Calculated properties

nickel at the Σ13 (431) symmetric tilt boundary about the [1̄11] axis in fcc copper (segregant areal density 1.02 nm^-2) was studied in r²SCAN (remark: this method missed its lab check; the solute's site lies off the boundary plane), where its minimum segregation energy over all sites, relative to the most stable bulk Cu site (negative if bound) equals 0.02 eV. silver diffusion along the CSL heterointerface of Cu(111) and Ta-terminated TaN(0001) in the WC structure (lattices matched 4:3 by surface cells, in-plane rotation 30°, TaN lattice strained to fit by -0.6% and -0.6%) was studied in RPBE (remark: the same calculation in r2SCAN missed its lab check; an idealized interface), where its E_seg relative to the most stable bulk Cu site (negative = bound) equals -0.10 eV.